Simulation summary

| formula | symmetry | functional | net moment [μB/atom] |
|---|---|---|---|
| monoclinic As9 H6 N2 Rh9 S9 | P21, no. 4 | rev-vdW-DF2 | 0.0 |